DFT results

At the DFT-r2SCAN level, Li<sub>2</sub>CdSiSe<sub>2</sub>STe (Cm) shows an average bond length from Se to its 4 closest atoms of 2.517 Å and an average bond length from S to its 4 closest atoms of 2.395 Å. According to DFT-PBEsol, CdHg<sub>2</sub>ZnS<sub>4</sub> (Cm) (uniaxially strained by -1% along [100]) has a frequency of the lowest Γ-point optical mode (negative values denote imaginary frequencies) of 22.77 cm-1. At the DFT (LDA) level, NiCu3 (Pmmm) shows a heat of formation of 0.02 eV atom⁻¹. According to MS-B86bl, La2YTl3Se6 (C2/m) (remark: doubtful: it includes the strain energy of another functional's geometry) has a heat of formation of -1.43 eV atom⁻¹. At the DFT-r2SCAN level, Ca<sub>2</sub>Y<sub>2</sub>AgAuTe<sub>6</sub> (Amm2) shows a heat of formation of -1.33 eV atom⁻¹. At the DFT-HSE06 level, ScGaN<sub>2</sub> (C2/m) (constrained to the ScInN<sub>2</sub> lattice) shows a calculated bandgap energy of 1.91 eV. At the DFT-HSE06 level, Rb<sub>2</sub>CrCl<sub>4</sub> (I4/mmm) (remark: without LO-TO splitting) shows a highest Γ-point phonon frequency of 282 cm-1. At the PBEsol on HSE06 bands with spin–orbit coupling level, YInSSe (R3m) shows a direction-averaged μ<sub>e</sub> at 300 K of 27.66 cm² V⁻¹ s⁻¹, a basal-plane electron mobility at 300 K of 26.38 cm² V⁻¹ s⁻¹, a μ<sub>e</sub> along c at 300 K of 30.21 cm² V⁻¹ s⁻¹, a hole mobility μ<sub>h</sub> at 300 K (averaged over directions) of 125.2 cm² V⁻¹ s⁻¹, a μ<sub>h</sub> (⊥ c, 300 K) of 94.07 cm² V⁻¹ s⁻¹ and a hole mobility along the c axis at 300 K of 187.3 cm² V⁻¹ s⁻¹. According to DD-RSH-CAM, CaSr<sub>3</sub>S<sub>4</sub> (P4/mmm) (under biaxial strain of +1.5% in the (100) plane) has a calculated min. direct gap of 4.238 eV. According to DFT-PBEsol, Ca<sub>2</sub>CdH<sub>6</sub> (Fm-3m) has a cell volume per atom of 10.7 A^3/atom. According to mBEEF, In<sub>2</sub>SnBi<sub>2</sub> (C2/m) (remark: doubtful: it includes the strain energy of another functional's geometry) has a heat of formation of 0.08 eV atom⁻¹. According to DFT-r2SCAN, Ge<sub>3</sub>Sn<sub>4</sub> (R3m) (remark: metallic, and in good metals electrons carry most of the heat; the lattice part leaves out scattering by electrons, so may be too high) has a frequency of the lowest Γ-point optical mode (negative values denote imaginary frequencies) of 25.64 cm-1, an orientation-averaged phonon thermal conductivity at 300 K of 11.32 W m-1 K-1 and a phonon thermal conductivity along the c-axis at 300 K of 7.955 W m-1 K-1. At the r2SCAN+SOC level, AlMo5 (Cmmm) shows a cell volume per atom of 15.5 A^3/atom. According to HLE17, InAl<sub>4</sub>As<sub>4</sub>P (R3m) has a hole effective mass m<sub>h</sub>* harmonically averaged over directions of 0.312 m0. At the DFT-r2SCAN level, Au<sub>2</sub>CdPbS<sub>2</sub>Se<sub>2</sub> (Fmm2) (constrained to the Ag<sub>2</sub>CdPbS<sub>2</sub>Se<sub>2</sub> lattice) shows a density of electronic states g(E) within roughly 0.2 eV on either side of the Fermi level of 0.382 states/eV per atom. According to DFT-r2SCAN, W<sub>3</sub>NbSi<sub>8</sub> (P4/mmm) has a phonon-induced electrical resistivity parallel to the basal plane at 300 K of 16.62 μΩ·cm, a phonon resistivity ρ<sub>ph</sub> parallel to c at T = 300 K of 38.27 μΩ·cm, a λ<sub>ep</sub> of 0.205 and an electronic mean free path ℓ at 300 K of 17.09 nm.